Task: estimate the PET-OMAD-S (machine-learned potential) result for famatinite-type Cu3SbSe4.
Answer: softest optical mode frequency at q = 0 (negative if unstable) 56.23 cm⁻¹